Computed values

At the r²SCAN+U and HSE06 level, tavorite lithium iron hydroxyphosphate shows a highest polar longitudinal frequency of 3498 cm-1.
At the DFT (r2SCAN) level, InScO3 [R-3, No. 148] shows a highest polar longitudinal frequency of 672 cm-1.
According to r²SCAN and r²SCAN+rVV10, RhSF [P3m1, No. 156] has a highest polar longitudinal frequency of 472 cm-1.
At the DFT (r2SCAN) level, vanadium pentoxide (V2O5) [Pbam, No. 55] shows a highest polar longitudinal frequency of 1051 cm-1.